Calculated properties

Task: estimate the GGA-PBE result for Al4As3Sb [R3m].
Answer: calculated direct band gap 0.606 eV

Task: estimate the HSE06@PBE result for CsAg3O2 [P-3m1] (-0.8% biaxial strain in the (0001) plane).
Answer: calculated direct band gap 2.627 eV

Task: estimate the GFN1-xTB (tight binding) result for Mo3ZrS8 [P-6m2] (remark: doubtful: it relaxed to a cell whose proportions differ from the given one's by over 8%).
Answer: calculated direct band gap 1.002 eV

Q: What does GW (G₀W₀@PBE) give for Cu2ScAlO4 [P-3m1]?
A: The calculated direct band gap is 3.420 eV.